First-principles data

compound	symmetry	theory	result
C12A7:e-	I-43d	r2SCAN	free path beyond which half of the heat is carried at 300 K by the Boltzmann equation in r2SCAN 82.2 nm; share of the heat-carrying phonons' scattering that is by four-phonon collisions at 300 K by the Boltzmann equation in r2SCAN 3.2 %
LiO6OsPr2	P21/c	r2SCAN	free path beyond which half of the heat is carried at 300 K by the Boltzmann equation in r2SCAN 36.7 nm; share of the heat-carrying phonons' scattering that is by four-phonon collisions at 300 K by the Boltzmann equation in r2SCAN 6.6 %
Ga4O7Ra	Pnma	r2SCAN	free path beyond which half of the heat is carried at 300 K by the Boltzmann equation in r2SCAN 4.2 nm; share of the heat-carrying phonons' scattering that is by four-phonon collisions at 300 K by the Boltzmann equation in r2SCAN 13.0 %
Sr2Al2O5	Pbca	r2SCAN	free path beyond which half of the heat is carried at 300 K by the Boltzmann equation in r2SCAN 51.3 nm; mean lattice thermal conductivity with one isotope of each element at 300 K by the Boltzmann equation in r2SCAN 3.28 W/(m K); share of the heat-carrying phonons' scattering that is by four-phonon collisions at 300 K by the Boltzmann equation in r2SCAN 7.8 %
Ba2O10W3	C2/m	r2SCAN	free path beyond which half of the heat is carried at 300 K by the Boltzmann equation in r2SCAN 25.3 nm; share of the heat-carrying phonons' scattering that is by four-phonon collisions at 300 K by the Boltzmann equation in r2SCAN 10.0 %
HgSnAs2	I-42d	r2SCAN+rVV10	free path beyond which half of the heat is carried at 300 K by the Boltzmann equation in r2SCAN 11.4 nm; share of the heat-carrying phonons' scattering that is by four-phonon collisions at 300 K by the Boltzmann equation in r2SCAN 38.3 %
MnTi3Se6	R-3	r2SCAN	free path beyond which half of the heat is carried at 300 K by the Boltzmann equation in r2SCAN 23.2 nm; share of the heat-carrying phonons' scattering that is by four-phonon collisions at 300 K by the Boltzmann equation in r2SCAN 7.7 %
pyrophanite (manganese metatitanate)	-	r2SCAN	free path beyond which half of the heat is carried at 300 K by the Boltzmann equation in r2SCAN 44.0 nm; share of the heat-carrying phonons' scattering that is by four-phonon collisions at 300 K by the Boltzmann equation in r2SCAN 6.2 %
Cr2MgSe4	Fd-3m	r2SCAN	free path beyond which half of the heat is carried at 300 K by the Boltzmann equation in r2SCAN 133.8 nm; share of the heat-carrying phonons' scattering that is by four-phonon collisions at 300 K by the Boltzmann equation in r2SCAN 5.5 %
N2Nb3	R-3c	r2SCAN	free path beyond which half of the heat is carried at 300 K by the Boltzmann equation in r2SCAN 109.8 nm; share of the heat-carrying phonons' scattering that is by four-phonon collisions in r2SCAN at 300 K 11.07 %
Cl6HfNi	P-31c	r2SCAN+rVV10	free path beyond which half of the heat is carried at 300 K by the Boltzmann equation in r2SCAN 28.1 nm; share of the heat-carrying phonons' scattering that is by four-phonon collisions at 300 K by the Boltzmann equation in r2SCAN 7.8 %
SiTeY2	R-3m	r2SCAN	free path beyond which half of the heat is carried at 300 K by the Boltzmann equation in r2SCAN 42.8 nm; share of the heat-carrying phonons' scattering that is by four-phonon collisions at 300 K by the Boltzmann equation in r2SCAN 13.5 %
Ca2FeMoO6	P21/c	r2SCAN	free path beyond which half of the heat is carried at 300 K by the Boltzmann equation in r2SCAN 26.5 nm; share of the heat-carrying phonons' scattering that is by four-phonon collisions at 300 K by the Boltzmann equation in r2SCAN 7.7 %
CaGaP	Pnma	r2SCAN	free path beyond which half of the heat is carried at 300 K by the Boltzmann equation in r2SCAN 18.1 nm; share of the heat-carrying phonons' scattering that is by four-phonon collisions at 300 K by the Boltzmann equation in r2SCAN 7.0 %
Y2Mn2O7	Fd-3m	r2SCAN	free path beyond which half of the heat is carried at 300 K by the Boltzmann equation in r2SCAN 55.5 nm; share of the heat-carrying phonons' scattering that is by four-phonon collisions at 300 K by the Boltzmann equation in r2SCAN 15.8 %
AgCuHgSnTe4	I-4	r2SCAN	free path beyond which half of the heat is carried at 300 K by the Boltzmann equation in r2SCAN 134.2 nm; share of the heat-carrying phonons' scattering that is by four-phonon collisions at 300 K by the Boltzmann equation in r2SCAN 24.0 %
nickel orthogermanate	Fd-3m	r2SCAN	free path beyond which half of the heat is carried at 300 K by the Boltzmann equation in r2SCAN 197.1 nm; share of the heat-carrying phonons' scattering that is by four-phonon collisions at 300 K by the Boltzmann equation in r2SCAN 3.0 %
GaHgSbTe	R3m	r2SCAN+rVV10	free path beyond which half of the heat is carried at 300 K by the Boltzmann equation in r2SCAN 14.2 nm; share of the heat-carrying phonons' scattering that is by four-phonon collisions at 300 K by the Boltzmann equation in r2SCAN 30.3 %
Ba3P4Zn2	C2/m	r2SCAN	free path beyond which half of the heat is carried at 300 K by the Boltzmann equation in r2SCAN 31.9 nm; share of the heat-carrying phonons' scattering that is by four-phonon collisions at 300 K by the Boltzmann equation in r2SCAN 6.5 %
Ge3Te4	R-3m	r2SCAN+rVV10	free path beyond which half of the heat is carried at 300 K by the Boltzmann equation in r2SCAN 10.7 nm; share of the heat-carrying phonons' scattering that is by four-phonon collisions at 300 K by the Boltzmann equation in r2SCAN 10.0 %
Ce6O12Pa	R-3	r2SCAN	free path beyond which half of the heat is carried at 300 K by the Boltzmann equation in r2SCAN 53.7 nm; share of the heat-carrying phonons' scattering that is by four-phonon collisions at 300 K by the Boltzmann equation in r2SCAN 3.5 %
As3In5Se3	Pmm2	r2SCAN+rVV10	free path beyond which half of the heat is carried at 300 K by the Boltzmann equation in r2SCAN 36.7 nm; mean lattice thermal conductivity with one isotope of each element at 300 K by the Boltzmann equation in r2SCAN 3.28 W/(m K); share of the heat-carrying phonons' scattering that is by four-phonon collisions at 300 K by the Boltzmann equation in r2SCAN 32.6 %
Ba4O36Si12Sn3Ti	P312	r2SCAN	free path beyond which half of the heat is carried at 300 K by the Boltzmann equation in r2SCAN 20.3 nm; share of the heat-carrying phonons' scattering that is by four-phonon collisions at 300 K by the Boltzmann equation in r2SCAN 9.0 %
SrGa2O4	P21/c	r2SCAN	free path beyond which half of the heat is carried at 300 K by the Boltzmann equation in r2SCAN 23.6 nm; share of the heat-carrying phonons' scattering that is by four-phonon collisions at 300 K by the Boltzmann equation in r2SCAN 13.7 %
monoclinic Gd2MoO6	-	r2SCAN	free path beyond which half of the heat is carried at 300 K by the Boltzmann equation in r2SCAN 26.4 nm; share of the heat-carrying phonons' scattering that is by four-phonon collisions at 300 K by the Boltzmann equation in r2SCAN 5.0 %
Cu2Se3SnTeZn	Cm	r2SCAN	free path beyond which half of the heat is carried at 300 K by the Boltzmann equation in r2SCAN 133.5 nm; share of the heat-carrying phonons' scattering that is by four-phonon collisions in r2SCAN at 300 K 13.3 %
ferropseudobrookite (ferrous dititanate)	-	r2SCAN	free path beyond which half of the heat is carried at 300 K by the Boltzmann equation in r2SCAN 44.3 nm; share of the heat-carrying phonons' scattering that is by four-phonon collisions at 300 K by the Boltzmann equation in r2SCAN 9.7 %
InScTe3	Cmc21	r2SCAN+rVV10	free path beyond which half of the heat is carried at 300 K by the Boltzmann equation in r2SCAN 52.7 nm
Ba6In2O	P21/c	r2SCAN	free path beyond which half of the heat is carried at 300 K by the Boltzmann equation in r2SCAN 2.1 nm; share of the heat-carrying phonons' scattering that is by four-phonon collisions at 300 K by the Boltzmann equation in r2SCAN 22.1 %
GaTeY2	Cmcm	r2SCAN	free path beyond which half of the heat is carried at 300 K by the Boltzmann equation in r2SCAN 23.3 nm; share of the heat-carrying phonons' scattering that is by four-phonon collisions at 300 K by the Boltzmann equation in r2SCAN 13.1 %
Br8LiMn3	R-3m	r2SCAN+rVV10	free path beyond which half of the heat is carried at 300 K by the Boltzmann equation in r2SCAN 7.4 nm; share of the heat-carrying phonons' scattering that is by four-phonon collisions at 300 K by the Boltzmann equation in r2SCAN 9.5 %
Mn4RhS8	C2/m	r2SCAN	free path beyond which half of the heat is carried at 300 K by the Boltzmann equation in r2SCAN 39.3 nm; share of the heat-carrying phonons' scattering that is by four-phonon collisions at 300 K by the Boltzmann equation in r2SCAN 4.4 %